DFT results

Crystal; Space group; Theory; Remark; Highest phonon wavenumber at q = 0 (without LO–TO splitting) [cm⁻¹]
N₂ScY; No. 123; r²SCAN; "has imaginary modes; without LO-TO splitting"; 535